1. ScBSO2 in Cc: r²SCAN (remark: doubtful: the cell and its end members may not have kept one structure) energy of mixing from ScBO3 and ScBS3 in the R-3c structure 46.71 meV/atom